First-principles data

## cubic Ni (space group Fm-3m, no. 225), atomic O_ads on the (111) face, O at the A-type step, bound to 2 step-edge Ni, unreconstructed vicinal (557) surface, terrace width 12.0 Å, one O per 7.3 Å of step length
DFT-PBEsol results
vertical distance above the unrelaxed step edge: 1.09 angstrom
lateral offset from the unrelaxed step edge toward the lower terrace: 0.44 angstrom
closest O-Ni contact: 1.73 angstrom

## cubic Cu (space group Fm-3m, no. 225), ruthenium impurity atom on the (100) facet, surface: vicinal (9 -1 1), unreconstructed, step direction: [011], terrace width: 11.4 Å, line density: 1 Ru per 7.6 Å of step, site: step foot, top layer, substituting Cu
DFT-PBEsol results
vertical distance above the unrelaxed step edge: -1.71 angstrom
lateral offset from the unrelaxed step edge toward the lower terrace: 1.30 angstrom
closest Ru-Cu contact: 2.50 angstrom